Crystal	Case	Functional	Remark	Result
subsurface interstitial O under the Si-terminated MnP-type RhSi(011) surface	axes b < a < c, the most weakly bound atom of an adsorbed layer of 10.1 O atoms/nm² (8 per cell), with the others left on the surface, most stable site 2.15 to 4.3 Å deep	rev-vdW-DF2	the layer reconstructs the surface, and other reconstructions may be lower; a whole plane shifted sideways, so it may depend on the slab's size	O height above the topmost atoms of the clean surface -3.93 angstrom; closest oxygen–silicon contact distance 1.70 angstrom; distance from O to its nearest O neighbor in the adlayer 5.29 angstrom; O Bader charge -1.54 e
TS geometry for migration of atomic oxygen into the TiSi(210) surface terminated by both Si and Ti	axes b < c < a, the most weakly bound atom of an adsorbed layer of 10.3 O atoms/nm² (10 per cell), with the others left on the surface, between its most stable site on the surface and that up to 2.15 Å deep	rev-vdW-DF2	-	O height above the topmost atoms of the clean surface 0.13 angstrom; closest oxygen–titanium contact distance 1.84 angstrom; closest oxygen–silicon contact distance 2.09 angstrom; distance from O to its nearest O neighbor in the adlayer 2.41 angstrom; O Bader charge -1.22 e
TS for inward diffusion of O at Al-terminated RuAl(100)	the most weakly bound atom of an adsorbed layer of 9.8 O atoms/nm² (7 per cell), with the others left on the surface, between its most stable site on the surface and that up to 2.15 Å deep	rev-vdW-DF2	the layer reconstructs the surface, and other reconstructions may be lower; a whole plane shifted sideways, so it may depend on the slab's size; the saddle leads to a state with another adatom moved	O height above the topmost atoms of the clean surface 0.07 angstrom; closest oxygen–aluminum contact distance 1.85 angstrom; closest oxygen–ruthenium contact distance 2.05 angstrom; distance from O to its nearest O neighbor in the adlayer 2.49 angstrom; O Bader charge -1.37 e
O at a subsurface interstitial position under TiN(100)	the most weakly bound atom of an adsorbed layer of 5.6 O atoms/nm² (4 per cell), with the others left on the surface, most stable site 2.15 to 4.3 Å deep	rev-vdW-DF2	metastable, as a structure with a displaced host atom lies over 1 eV lower	O height above the topmost atoms of the clean surface -3.09 angstrom; closest oxygen–titanium contact distance 1.92 angstrom; closest oxygen–nitrogen contact distance 2.16 angstrom; distance from O to its nearest O neighbor in the adlayer 6.31 angstrom; O Bader charge -1.09 e